{"compound": "HfRhPtSi", "space_group": "I-4m2", "method": "HSE06", "ΔHf [eV atom⁻¹]": -0.96}
{"compound": "VNb2Pt", "space_group": "P42/mmc", "method": "r2SCAN", "ΔHf [eV atom⁻¹]": -0.42}
{"compound": "Cs2Na2OAt2", "space_group": "I4/mmm", "method": "PBEsol", "ΔHf [eV atom⁻¹]": -1.27}
{"compound": "AgTi2As3", "space_group": "P-4m2", "method": "OFR2", "ΔHf [eV atom⁻¹]": -0.50}
{"compound": "HgGa4As4Se", "space_group": "R3m", "method": "LDA", "remark": "doubtful: it includes the strain energy of another functional's geometry", "ΔHf [eV atom⁻¹]": -0.28}
{"compound": "CuIn2", "space_group": "Fm-3m", "method": "PBEsol", "ΔHf [eV atom⁻¹]": -0.03}
{"compound": "TiTaSnSe6", "space_group": "P3m1", "method": "HSE06+D3(BJ)", "ΔHf [eV atom⁻¹]": -0.83}
{"compound": "Ta2Mo3Ni", "space_group": "R-3m, rhombohedral", "method": "mBEEF", "remark": "doubtful: it includes the strain energy of another functional's geometry", "ΔHf [eV atom⁻¹]": 0.04}
{"compound": "RhBiS", "space_group": "P2_13, cubic", "method": "HSE06", "ΔHf [eV atom⁻¹]": -0.59}
{"compound": "Ta5TiC3", "space_group": "P3m1, trigonal", "method": "r2SCAN", "ΔHf [eV atom⁻¹]": -0.73}
{"compound": "KNaLiAsS4", "space_group": "I-4, tetragonal", "method": "r2SCAN+rVV10", "ΔHf [eV atom⁻¹]": -1.05}
{"compound": "KGaSi", "space_group": "P-6m2, hexagonal", "method": "LDA", "remark": "doubtful: it includes the strain energy of another functional's geometry", "ΔHf [eV atom⁻¹]": -0.12}
{"compound": "AuCd2AlSe4", "space_group": "I-42m, tetragonal", "method": "PET-MAD-S 1.6 (machine-learned potential)", "ΔHf [eV atom⁻¹]": -0.67}
{"compound": "Sc2B3N5", "space_group": "Imm2, orthorhombic", "method": "optB88-vdW", "remark": "doubtful: it includes the strain energy of another functional's geometry", "ΔHf [eV atom⁻¹]": -1.21}
{"compound": "NaLi2H3I2ClBr3", "space_group": "P1", "method": "PBEsol+D3", "remark": "doubtful: it includes the strain energy of another functional's geometry", "ΔHf [eV atom⁻¹]": -1.02}
{"compound": "Y2CdCu", "space_group": "P4/mmm, tetragonal", "method": "r2SCAN", "ΔHf [eV atom⁻¹]": -0.27}